Simulation summary

According to r²SCAN+rVV10, the ligand transfer F* + B(CH3)3 → CH3* + BF(CH3)2, which hands CH3 to a top Zn atom (originally bonded to 4 F and 1 O) on fluorinated wurtzite ZnO(10-10), with 11.9 F per nm² (1.34 nm² cell) (remark: the surface is metastable, as it has a lower form) has a bond length of the newly formed C–Zn bond in the product state of 2.13 Å.